[r2SCAN+rVV10] potassium praseodymium chloride (K₂PrCl₅) [No. 62]: cell volume per atom = 27 Å3/atom
[r2SCAN and r2SCAN+rVV10] BaGeS3 [P21/c]: ion-clamped dielectric constant = 4.97, ε_0 − ε_∞ = 8.54, index of refraction = 2.23, optical anisotropy Δn = 0.188, reflectivity below the band gap = 0.145, electronic polarizability = 18.0 Å³ per formula unit
[r2SCAN+U] FeVSbO₆ [No. 102]: average vibrational frequency of the iron atoms = 245 cm^-1, average vibrational frequency of the vanadium atoms = 307 cm^-1, average vibrational frequency of the antimony atoms = 233 cm^-1, average vibrational frequency of the oxygen atoms = 466 cm^-1
[DFT (r2SCAN)] Ba₂PrSbO₆ [No. 148]: orientation-averaged linear CTE (100 K) = 5.2 ppm/K, orientation-averaged linear CTE (200 K) = 7.2 ppm/K, orientation-averaged linear CTE (300 K) = 8.3 ppm/K, orientation-averaged linear CTE (400 K) = 8.8 ppm/K, orientation-averaged linear CTE (500 K) = 9.1 ppm/K, orientation-averaged linear CTE (700 K) = 9.5 ppm/K